Computed values

DFT-r2SCAN predicts that a (010)-oriented ZnHgSe2 surface (space group Cm) (thickness t = 4.1 Å) has a surface energy γ of 0.2 J m⁻².

r2SCAN+SOC predicts that a (100)-oriented RhScLaSi2 surface (space group I-4m2) (thickness t = 4.2 Å) has a surface energy γ of 1.3 J m⁻².

SevenNet-l3i5 (machine-learned potential) predicts that a (010)-oriented ZrCu2Rb2S4 surface (space group C2/m) (thickness t = 3.8 Å) has a surface energy γ of 0.2 J m⁻².

DFT-PBEsol predicts that a (11-20)-oriented CuSrGe surface (space group P63/mmc) (thickness t = 6.2 Å) has a surface energy γ of 1.0 J m⁻².

WC predicts that a (110)-oriented Al2Ni3Co2 surface (space group C2/m) (thickness t = 9.8 Å) (remark: doubtful: it includes the strain energy of another functional's geometry) has a surface energy γ of 2.8 J m⁻².

PET-OMAD-S (machine-learned potential) gives a (100)-oriented SnHf8 surface (space group I4/mmm) (thickness t = 4.7 Å) a surface energy γ of 2.0 J m⁻².

DFT (LDA) gives a (100)-oriented GaRuMg surface (space group Amm2) (thickness t = 10.5 Å) (remark: doubtful: it includes the strain energy of another functional's geometry) a surface energy γ of 1.5 J m⁻².

DFT-HSE06 predicts that the (010) surface of Sc3NiZn2 (space group Cmmm) (13.7 Å film) (remark: doubtful: it includes the strain energy of another functional's geometry) has a surface energy γ of 1.4 J m⁻².

DFT-PBEsol predicts that a (001)-oriented AlAu2 surface (space group I41/amd) (thickness t = 11.4 Å) (remark: doubtful) has a surface energy γ of 0.7 J m⁻².

DFT-r2SCAN predicts that the (010) surface of LiLa2NbO6 (space group P21/c) (5.8 Å film) has a surface energy γ of 1.1 J m⁻².

DFT-r2SCAN gives the (100) surface of IrPdGe2 (space group Pmn21) (5.4 Å film) a surface energy γ of 1.6 J m⁻².

DFT-r2SCAN gives a (101)-oriented In2Pd4La surface (space group I4/mmm) (thickness t = 4.4 Å) a surface energy γ of 1.1 J m⁻².

DFT-r2SCAN predicts that a (100)-oriented CuRbCl3 surface (space group I4/mmm) (thickness t = 6.8 Å) has a surface energy γ of 0.2 J m⁻².

DFT-PBEsol predicts that a (110)-oriented SnZnCa surface (space group F-43m) (thickness t = 11.7 Å) has a surface energy γ of 0.9 J m⁻².

DFT-HSE06 predicts that a (100)-oriented AcHO2 surface (space group P21) (thickness t = 17.0 Å) has a surface energy γ of 0.5 J m⁻².

DFT-HSE06 gives a (001)-oriented Zn3Ni4Mn2 surface (space group C2/m) (thickness t = 7.4 Å) (remark: doubtful: it includes the strain energy of another functional's geometry) a surface energy γ of 1.5 J m⁻².

optB88-vdW predicts that a (010)-oriented Sb2Se3 surface (space group P21/m) (thickness t = 4.0 Å) (remark: doubtful: it includes the strain energy of another functional's geometry) has a surface energy γ of 0.2 J m⁻².

DFT-HSE06 gives a (10-10)-oriented Zr2Hf surface (space group P6/mmm) (thickness t = 17.1 Å) (remark: doubtful: it includes the strain energy of another functional's geometry) a surface energy γ of 2.2 J m⁻².

PET-OMat-S (machine-learned potential) gives a (100)-oriented Ti8Si surface (space group I4/mmm) (thickness t = 4.3 Å) a surface energy γ of 1.8 J m⁻².

DFT-PBEsol gives the (11-20) surface of AuAg3In (space group R3m) (8.9 Å film) a surface energy γ of 0.9 J m⁻².

DFT-r2SCAN gives a (11-20)-oriented CrZnLa2O6 surface (space group R-3) (thickness t = 8.3 Å) (remark: doubtful: the reference from which the result counts may be unsound) a surface energy γ of 1.0 J m⁻².

DFT-PBEsol gives the (101) surface of ZrCr2Al4 (space group I4/mmm) (11.8 Å film) a surface energy γ of 1.8 J m⁻².

SG4 gives a (100)-oriented Zn2Hg2CdSe5 surface (space group Imm2) (thickness t = 4.2 Å) (remark: doubtful: it includes the strain energy of another functional's geometry) a surface energy γ of 0.2 J m⁻².

PET-MAD-S 1.6 (machine-learned potential) gives a (110)-oriented InAgPtSc surface (space group F-43m) (thickness t = 7.0 Å) a surface energy γ of 1.1 J m⁻².